Calculated properties

Task: estimate the ωB97X-D3(BJ) result for gaseous NbI5⁺ (doublet, rearranged, cation of: niobium pentaiodide).
Answer: zero-point vibrational energy 0.107 eV, lowest harmonic vibrational frequency 9 cm-1 and largest harmonic wavenumber 318 cm-1

Q: What does vdW-DF2 give for adsorbed SnCl₄ on bare Mo(110) (coverage 0.89 per nm², reacted: split into Sn (on Mo) and 4 × Cl (on Mo), 4 Sn-Cl bonds opened) (remark: the same calculation in r2SCAN+rVV10 missed its lab check)?
A: The ΔE_ads, reactive, from the gas phase (exothermic < 0) is -6.94 eV.

Task: estimate the PBE0-D3(BJ)/SMD//B3LYP-D4 with 12 explicit outer waters result for the ligand exchange reaction [VO(H₂O)₅]²⁺ + NH₃ → [VO(NH₃)(H₂O)₄]²⁺ + H₂O in water (remark: the same calculation in ωB97M-V/SMD missed its lab check; the method's mean absolute error on like measurements is 2.2 log units; a structure keeps a stray imaginary mode).
Answer: log10 of the stability constant at 25 °C 5.9

Q: What does RPBE on rescaled r2SCAN geometries give for a free-standing 0.43 nm diameter [100] nanowire of RhSi [Pnma] (6 atoms/cell, cell formula Rh₃Si₃, 300 K, I ∥ wire axis) (remark: not checked against measurements; partly reconstructed from the ideal cut)?
A: The ballistic quantum conductance at ΔE_F = -0.2 eV is 0.971 G₀, the ballistic quantum conductance at ΔE_F = -0.1 eV is 0.993 G₀, the ballistic quantum conductance at ΔE_F = +0.1 eV is 0.999 G₀ and the ballistic quantum conductance at ΔE_F = +0.2 eV is 0.974 G₀.

Task: estimate the harmonic transition-state theory on rev-vdW-DF2 result for the reaction AlClI3* → AlClI2* + I* on Al-terminated Al3Ti(110) (remark: this method missed its lab check on barriers; a bond is so stretched that an adsorbate may be little more than its pieces; further bonds break past the saddle).
Answer: log₁₀ of the forward rate constant k_f (s⁻¹) at 200 °C 12.1, log₁₀ of the forward rate constant k_f (s⁻¹) at 300 °C 12.1 and log₁₀ of the forward rate constant k_f (s⁻¹) at 400 °C 12.1

Q: What does r2SCAN ΔSCF on r2SCAN+rVV10 geometries give for a Cl atom (bonded to 3 Ir of the surface) of the adsorbed product of the step BCl3 → BCl2* + Cl* on bare Ir(111) slab (at a coverage of 0.98/nm²) (remark: its lab check passed, but had no case like this; the product may have lower forms)?
A: The binding energy of the Cl 2p3/2 photoemission line (zero at the Fermi level, calibrated using one measured line) is 198.74 eV.

Task: estimate the r²SCAN result for the 13 O atoms (those within 4 Å of the defect) at an O vacancy (charge 0; the missing O was bonded to 1 In and 3 Ga; nearest metals Ga at 1.8 Å, Ga at 2.3 Å, Ga at 2.3 Å, In at 2.4 Å and Ga at 3.6 Å) in amorphous InGaZnO₄ (remark: not checked against measurements; a learned potential made the glass; it may ionize in a larger cell).
Answer: initial-state contribution to the mean oxygen 1s binding-energy shift from the same atoms in the absence of the defect 0.08 eV

Task: estimate the r2SCAN+rVV10 result for Si(111), with one Cl on each top Si atom, after adsorbing 3.5 Cl per nm² (1.15 nm² cell) (remark: a rebuilt layer, which a real surface needn't reach; from a provisional projection).
Answer: ICOHP_avg,before of retained Si–Si back bonds for surface Si that ends up bonded to 1 added Cl -5.52 eV and mean ICOHP of the intact Si–Si back bonds after modification, for surface Si bonded to 1 added Cl -5.67 eV

Task: estimate the HSE06 (relaxed in HSE06) result for an interstitial O2 molecule in amorphous In-Ga oxide (In:Ga = 1:1) (at a site beside a void where it rests at charge 0 as a triplet O2 molecule, with O bonded to no metal, and O bonded to In at 2.44 Å, Fermi level at the conduction band minimum, against O2 gas) (remark: a learned potential made the glass; not checked against measurements, and a related check on crystals missed; without dispersion; one site in one model).
Answer: formation energy in charge state 0 1.30 eV, formation energy in charge state -1 0.16 eV and formation energy in charge state -2 -0.39 eV

Q: What does transition-state theory on r2SCAN-D4//PBE0-D3(BJ) give for the gas-phase reaction PH2(SH) → PH + H2S (remark: not checked against measurements; the products need a change of spin)?
A: The log10(k∞/s⁻¹) at 200 °C is -12.7, the log10(k∞/s⁻¹) at 300 °C is -8.1 and the log10(k∞/s⁻¹) at 400 °C is -4.9.

Task: estimate the r²SCAN result for Cl at the Σ3(112)[11̄0] symmetric tilt GB in fcc Rh (substitutional (Rh replaced), solute loading 2.83 atoms per nm²).
Answer: shortest chlorine-rhodium distance 2.33 Å, net Bader charge of the Cl solute atom -0.37 e and dilation normal to the GB plane relative to the clean GB 0.11 Å

Q: What does r2SCAN+rVV10 give for HfO₂ in the orthorhombic Pbcn structure with 12.5% La and 12.5% Ta substitution on the cation sublattice (0 GPa, Hf₂₄La₄Ta₄O₆₄ quasirandom supercell, single configuration)?
A: The mean q_B(La) is 2.17 e, the mean q_B(Hf) is 2.73 e, the mean q_B(Ta) is 3.02 e and the mean q_B(O) is -1.35 e.